DFT results

With HSE06 hybrid DFT, we obtain for AgZnBi (C2/m) (-1.2% biaxial strain in the (010) plane) a calculated band gap of 0.00 eV.

With HSE06 hybrid DFT, we obtain for K2MgZrSe3S (C2/m, #12) (44% unlike-species pairs, C2/m ordering) a calculated band gap of 1.68 eV.

With DFT-LDA, we obtain for intermetallic TaTiMoPd (P4mm, #99) (shear strain of +3% between the [100] and [001] directions) a calculated band gap of 0.00 eV.

With PBEsol+D3(BJ), we obtain for Bi3SbSe2Te4 (Pm, #6) (+2% biaxial strain parallel to (010)) a calculated band gap of 0.27 eV.

With rVV10, we obtain for C16H28N2O2Hg (C2, #5) a calculated band gap of 2.46 eV.

With M06-HF, we obtain for C6H6N2O4S (Cc) (at 4.5 GPa) a calculated band gap of 8.96 eV.

Calculations on intermetallic MgSc4Al5 (P4/mmm, #123) (+3% biaxial strain parallel to (001)) with HSE06 hybrid DFT yield a calculated band gap of 0.00 eV.

With HSE06+D3, we obtain for ZrSn2S4Se2 (Cm) (+1.6% uniaxial strain along [010]) a calculated band gap of 1.34 eV.

With DFT (PBEsol), we obtain for BaLaAlO4 (barium lanthanum aluminum oxide) (I4mm, #107) (cell parameters taken from BaLaFeO4) a calculated band gap of 2.70 eV.

With r2SCAN meta-GGA, we obtain for Ta2Nb2MoP5 (tantalum niobium molybdenum phosphide) (P-6m2, #187) ([11-20] axis strained by -2.25%, remaining dimensions unchanged) a calculated band gap of 0.00 eV.

With r²SCAN+D3(BJ), we obtain for Zr5S2Se4Te4 (P3m1) (on the lattice of Pt5S2Se4Te4) a calculated band gap of 0.00 eV.

With HSE06 hybrid DFT, we obtain for Mg4CdHgS6 (magnesium cadmium mercury sulfide) (P2/m, #10) a calculated band gap of 1.59 eV.

With HSE06 hybrid DFT, we obtain for intermetallic Pd7Sn3 (C2/m, #12) (+3% biaxial strain parallel to (001)) a calculated band gap of 0.00 eV.

Calculations on Cs2KRhF6 (cesium potassium rhodium fluoride) (Fm-3m, #225) with SG4 yield a calculated band gap of 2.10 eV.

With HSE06 hybrid DFT, we obtain for Na2H4GaO4Cl (P4/nmm, #129) a calculated band gap of 6.12 eV.

With PBEsol0, we obtain for C18H16N2O4 (P-1, #2) a calculated band gap of 4.19 eV.

Calculations on Ba4RhP (barium rhodium phosphide) (C2/m, #12) with DFT (PBEsol) yield a calculated band gap of 0.00 eV.

With HSE03, we obtain for simple hexagonal Sn a calculated band gap of 0.00 eV. In the lab, Sn (α) shows a band gap of 0.0 eV (0 K, direct).

Calculations on intermetallic Ti4FeNi3 (P4/mmm, #123) (cell parameters taken from Ti4FePd3) with DFT (PBEsol) yield a calculated band gap of 0.00 eV.

With HSE06 hybrid DFT, we obtain for CuZnAlSe3 (Cm) a calculated band gap of 1.13 eV.

Calculations on Sn5SiGe6 (P3m1, #156) (-3% biaxial strain parallel to (0001)) with HSE06 hybrid DFT yield a calculated band gap of 0.00 eV.

With HSE06 hybrid DFT, we obtain for intermetallic CaLaLiIn (F-43m, #216) a calculated band gap of 0.00 eV.

With optB86b-vdW, we obtain for intermetallic V5Mo3 (P4/mmm, #123) (-1.2% axial strain in the [001] direction) a calculated band gap of 0.00 eV.

With BLYP, we obtain for Pt5SnSb (P4/mmm) (at 3 GPa) a calculated band gap of 0.00 eV.